DFT results

WNbSeTe3 [P3m1] was studied in rev-vdW-DF2, where its calculated density equals 8.274 g/cm³, its average nearest-neighbour interatomic distance equals 2.725 angstrom, its lattice constant a equals 3.521 angstrom, its lattice parameter c equals 27.61 angstrom and its average distance from the Nb site to its 6 nearest neighbors equals 2.787 angstrom.

Nb2MoSe6 [C2/m] was studied in HSE06+D3(BJ) (remark: doubtful), where its mean density of states in a window of roughly ±0.2 eV centred on EF equals 0.180 states/eV per atom.